Calculated properties

1. cubic RbMgF3: GW (G0W0@PBE) calculated Eg 11.2 eV